First-principles data

We ran r²SCAN+rVV10 on a shorted capacitor of polar (Pca21) Hf0.5Zr0.5O2 (001) between Nb(110) electrodes (8 cation planes thick, ordered alloy, bcc Nb strained to fit the film, abrupt single-domain model, polarization counted from cubic fluorite, polarized from bottom to top, with one O moved from the film's outermost layer into the electrode at the top interface, one per 79 Å², neutral cell, planes counted from the interface that the polarization points away from) (remark: not checked against measurements) and found that its layer-averaged cation Bader charge (cation layer 7) is 2.66 e and its layer-averaged cation Bader charge (cation layer 8) is 2.08 e.

We ran r²SCAN+rVV10 on a polar Pca2_1 Hf$_{0.5}$Zr$_{0.5}$O$_{2}$(001) slab between the (110) faces of two molybdenum electrodes shorted together (8 cation planes thick, ordered alloy, bcc Mo strained to fit the film, abrupt single-domain model, polarization counted from cubic fluorite, polarized from bottom to top, one added H atom between cation planes 7 and 8 from the bottom, one per 79 Å², neutral cell, planes counted from the interface the polarization points away from) (remark: not checked against measurements) and found that its layer-averaged cation Bader charge (cation layer 7) is 2.65 e and its layer-averaged cation Bader charge (cation layer 8) is 2.31 e.

We ran r²SCAN+rVV10 on a metal-ferroelectric-metal stack of (001)-oriented P4mm PbZr$_{0.5}$Ti$_{0.5}$O$_{3}$ and Au(001) electrodes at zero bias (16 cation planes thick, ending in (Zr,Ti)O2 below and PbO above, ordered alloy, fcc Au strained to fit the film, abrupt single-domain model, polarized away from the top interface, planes counted from the interface that the polarization points away from) (remark: not checked against measurements) and found that its layer-averaged cation Bader charge (cation layer 7) is 1.40 e, its layer-averaged cation Bader charge (cation layer 8) is 2.47 e, its layer-averaged cation Bader charge (cation layer 9) is 1.40 e, its layer-averaged cation Bader charge (cation layer 10) is 2.47 e, its layer-averaged cation Bader charge (cation layer 11) is 1.40 e and its layer-averaged cation Bader charge (cation layer 12) is 2.47 e.

When (0001)-oriented wurtzite-type AlN between Ru(0001) electrodes at zero bias (8 cation planes thick, hcp Ru strained to fit the film, abrupt single-domain model, with 1/3 H added for each outermost cation at its top interface, polarized toward the top interface, planes counted from the interface that the polarization points away from) is calculated with r²SCAN+rVV10 (remark: not checked against measurements), the layer-averaged cation Bader charge (cation layer 7) is 2.40 e and the layer-averaged cation Bader charge (cation layer 8) is 2.29 e.

When a shorted capacitor of wurtzite ZnO (0001) between Hf-ended HfN(111) electrodes (8 cation planes thick, rock-salt HfN strained to fit the film, single domain, planes counted from the interface that the polarization points away from) is calculated with r²SCAN+rVV10 (remark: not checked against measurements; an interface reacted), the layer-averaged cation Bader charge (cation layer 7) is 0.93 e and the layer-averaged cation Bader charge (cation layer 8) is 0.26 e.

We ran r²SCAN+rVV10 on a shorted capacitor of polar (Pca21) Hf0.5Zr0.5O2 (001) between Ta-ended TaN(111) electrodes (8 cation planes thick, ordered alloy, rock-salt TaN strained to fit the film, abrupt single-domain model, polarization counted from cubic fluorite, with 1/2 F added for each outermost cation at its top interface, polarized toward the top interface, planes counted from the interface that the polarization points away from) (remark: not checked against measurements; an electrode reconstructed) and found that its layer-averaged cation Bader charge (cation layer 7) is 2.65 e and its layer-averaged cation Bader charge (cation layer 8) is 2.27 e.

We ran r²SCAN+rVV10 on a shorted capacitor of tetragonal (P4mm) BaTiO3 (001) on SrO-ended SrRuO3(001) and under TiN(001) (17 cation planes thick, ending in TiO2, cubic perovskite SrRuO3 and rock-salt TiN strained to fit the film, abrupt single-domain model, polarized away from the top interface, planes counted from the interface that the polarization points away from) (remark: not checked against measurements; the top electrode is strained by up to 6.1%) and found that its layer-averaged cation Bader charge (cation layer 7) is 2.29 e, its layer-averaged cation Bader charge (cation layer 8) is 1.56 e, its layer-averaged cation Bader charge (cation layer 9) is 2.29 e, its layer-averaged cation Bader charge (cation layer 10) is 1.56 e, its layer-averaged cation Bader charge (cation layer 11) is 2.29 e and its layer-averaged cation Bader charge (cation layer 12) is 1.56 e.

We ran r²SCAN+rVV10 on a short-circuited VN(001)/wurtzite Al$_{0.67}$Sc$_{0.33}$N(0001)/VN(001) capacitor (monodomain layer 8 cation planes thick, lower-fraction cation ordered into zigzag chains, abrupt junctions, B1-phase VN strained to be commensurate with the layer, plane index rising toward the interface P points to) (remark: not checked against measurements) and found that its layer-averaged cation Bader charge (cation layer 7) is 2.23 e and its layer-averaged cation Bader charge (cation layer 8) is 2.20 e.

We ran r²SCAN+rVV10 on a shorted capacitor of polar (Pca21) Hf0.5Zr0.5O2 (001) between Si-ended CoSi2(001) electrodes (8 cation planes thick, ordered alloy, fluorite-type CoSi2 strained to fit the film, abrupt single-domain model, polarization counted from cubic fluorite, with 1/2 O removed and 1/2 N added for each outermost cation at its top interface, polarized away from the top interface, planes counted from the interface that the polarization points away from) (remark: not checked against measurements; the electrode is strained by up to 5.1%) and found that its layer-averaged cation Bader charge (cation layer 7) is 2.66 e and its layer-averaged cation Bader charge (cation layer 8) is 2.30 e.

When a shorted capacitor of tetragonal (P4mm) PbZr0.5Ti0.5O3 (001) between TiC(001) electrodes (17 cation planes thick, ending in (Zr,Ti)O2, ordered alloy, rock-salt TiC strained to fit the film, abrupt single-domain model, planes counted from the interface that the polarization points away from) is calculated with r²SCAN+rVV10 (remark: not checked against measurements; the electrode is strained by up to 7.7%), the layer-averaged cation Bader charge (cation layer 7) is 2.46 e, the layer-averaged cation Bader charge (cation layer 8) is 1.40 e, the layer-averaged cation Bader charge (cation layer 9) is 2.46 e, the layer-averaged cation Bader charge (cation layer 10) is 1.40 e, the layer-averaged cation Bader charge (cation layer 11) is 2.46 e and the layer-averaged cation Bader charge (cation layer 12) is 1.40 e.

When a short-circuited Pt(111)/wurtzite Al$_{0.67}$Sc$_{0.33}$N(0001)/Pt(111) capacitor (8 cation planes thick, ordered alloy with zigzag chains of the rarer cation, fcc Pt strained to fit the film, abrupt single-domain model, polarized from bottom to top, with one N vacancy in the layer of cation plane 5 from the bottom, one per 55 Å², neutral cell, planes counted from the interface that the polarization points away from) is calculated with r²SCAN+rVV10 (remark: not checked against measurements), the layer-averaged cation Bader charge (cation layer 7) is 2.22 e and the layer-averaged cation Bader charge (cation layer 8) is 2.18 e.

When a metal-ferroelectric-metal stack of (001)-oriented P4mm KNbO$_{3}$ and V(001) electrodes at zero bias (16 cation planes thick, ending in NbO2 below and KO above, bcc V strained to fit the film, abrupt single-domain model, polarized away from the top interface, planes counted from the interface that the polarization points away from) is calculated with r²SCAN+rVV10 (remark: not checked against measurements; the electrode is strained by up to 5.8%), the layer-averaged cation Bader charge (cation layer 7) is 0.83 e, the layer-averaged cation Bader charge (cation layer 8) is 2.84 e, the layer-averaged cation Bader charge (cation layer 9) is 0.83 e, the layer-averaged cation Bader charge (cation layer 10) is 2.84 e, the layer-averaged cation Bader charge (cation layer 11) is 0.83 e and the layer-averaged cation Bader charge (cation layer 12) is 2.84 e.